DFT results

Within ωB97M-V//r2SCAN+rVV10, the reaction O-SiMe3* + OH → O-SiMe2(OH)* + Me (ligand's substitution by a radical; following O-H* + SiMe3(NMe2) → O-SiMe3* + HNMe2; the grafted Si is bonded to one O of the surface) on hydroxylated α-cristobalite SiO2(101) with 4.9 single silanols per nm² (periodic surface cell, 1.63 nm²) (remark: not checked against measurements; a barrierless path may exist; other bonds change too) is found to have an activation barrier (from an intermediate) of 1.45 eV, a transition-state energy (relative to the separated reactants) of 0.12 eV and a reverse barrier (from an intermediate) of 2.05 eV.

cubic Laves phase LaNi2 (cell and coordinates from the r²SCAN meta-GGA) was studied in r2SCAN + SOC, where its mean Fermi velocity equals 4.25 ×10⁵ m/s.

Within harmonic transition-state theory on rev-vdW-DF2, the reaction Mo(C2H5)F4* + H* → MoF4* + C2H6* on Mo(110) (remark: this method missed its lab check on barriers) is found to have a log10 of the forward rate constant in s⁻¹ (200 °C, per site at unit coverages) of 0.3, a log10 of the forward rate constant in s⁻¹ (300 °C, per site at unit coverages) of 2.6, a log10 of the forward rate constant in s⁻¹ (400 °C, per site at unit coverages) of 4.1 and a log10 of the backward rate constant in s⁻¹ (300 °C, per site at unit coverages) of 1.4.

Al at the Hf position (Al_Hf) in monoclinic hafnium oxide (total magnetic moment 1 μB for q = 0 and 0 μB for q = -1) was studied in DD-r2SCAN (remark: the same atoms are lower as another defect; the host also self-traps holes; from an extrapolated curve; such barriers missed their lab check, and real ones can be far lower), where its classical capture barrier from the configuration-coordinate curves (hole capture at charge -1) equals 0.00 eV and its Marcus capture barrier (hole capture at charge -1) equals 0.00 eV.

Within r2SCAN, Ti at the Si position next to a C-on-Si antisite defect (Ti_Si–C_Si) in 4H-silicon carbide (4H structure, charge state 0, defect point group C1) (remark: the defect has a further local mode, which wasn't calculated) is found to have a mean distance from C to 3 C neighbours (for the defect's C) of 1.658 Å and a net spin moment of 0 μB.

V_O defect in amorphous InGaZnO4 generated with a cooling rate of 270 K/ps (realization no. 3 of the 168-atom cell) was studied in HSE06 + transition-state theory with r2SCAN prefactors (remark: a learned potential made the glass; not checked against measurements; corrected for the glass's own relaxation), where its log10 of the defect's diffusivity in cm²/s (charge +2, at 100 °C) equals -19.9, its log10 of the defect's diffusivity in cm²/s (charge +2, at 200 °C) equals -16.0, its log10 of the defect's diffusivity in cm²/s (charge +2, at 300 °C) equals -13.6 and its log10 of the defect's diffusivity in cm²/s (charge +2, at 400 °C) equals -11.9.

An Ag interstitial (Ag_i) in beta-silicon nitride (charge -1, atom: N with 3 Si at 1.72 to 1.83 Å, 4.3 Å from the defect) was studied in PBEsol ΔSCF on r2SCAN geometries (remark: such values missed their lab check), where its core-level N 1s binding-energy shift (relative to the same site in the perfect crystal) equals -0.78 eV and its core-level N 1s binding-energy shift (relative to the mean over N's sites in the perfect crystal) equals -1.07 eV.

Within r2SCAN, the Si-Cl pair (Si on Cu's site and Cl on Cu's site) in Cu [Fm-3m] (108-site supercell, 4.53 Å apart, on lattice sites 4.37 Å apart, sharing 2 host neighbours) is found to have a change in the relaxation volume on pairing of -0.1 Å³, a largest displacement of a host atom of 0.11 Å, a Bader charge of Si of 0.12 e, a shortest Si-Cu distance of 2.49 Å, a displacement of Si off the lattice site of 0.02 Å and a Bader charge of Cl of -0.61 e.

the polar dissociation of an isolated GeF(OH)3 molecule to Ge(OH)3⁺ and F⁻ by electron impact was studied in r2SCAN-D4//ωB97X-D3(BJ) (remark: not checked against measurements), where its thermochemical threshold energy at 0 K equals 9.85 eV.

Within PBEsol at r2SCAN's lattice, a Sc vacancy next to N at the O position (V_Sc–N_O) in cubic scandium oxide [Ia-3, cubic] (charge +2, C1 symmetry, local vibrational mode: the 3rd highest of 3) (remark: its lab check passed, but had no case like this) is found to have a harmonic wavenumber of 795 cm-1.

CF2 adsorbed on Ru(0001) precovered with 3.9 C per nm² (1.02 nm² cell) was studied in RPBE//rev-vdW-DF2 (remark: the same calculation in rev-vdW-DF2 missed its lab check on clean surfaces; the search may have missed a lower arrangement of the layer), where its formation energy (against HF(g), CH4(g) and H2(g)) equals 2.85 eV and its change in adsorption energy from the clean surface (positive if weaker) equals 0.11 eV.

silver at the coincidence-lattice interface between Cu(111) and the Al-terminated (0001) face of wurtzite-structure AlN (most favorable segregation site, 1 solute per 0.72 nm², supercell with 13:9 surface cells, rotation angle 13.9°, in-plane strains in AlN of -2.2% and -2.2%) was studied in r2SCAN (remark: an idealized interface, with no sites tried inside the AlN), where its shortest Ag-Cu distance from the solute equals 2.58 Å, its shortest Ag-Al distance from the solute equals 2.74 Å, its shortest Ag-N distance from the solute equals 3.20 Å, its Bader charge of the Ag solute equals -0.52 e, its Hirshfeld magnetic moment of the Ag solute equals 0.00 μB and its Voronoi volume of the Ag solute equals 13.7 Å³.